Calculated properties

r²SCAN gives N in bcc Ta at the Σ = 3 symmetric tilt boundary, GB plane (112), rotation axis [1-10] (areal solute density 1/0.80 nm⁻²) (remark: this method missed its lab check) a segregation energy from an interstitial site in bulk Ta (negative if bound) (most stable site) of -0.39 eV.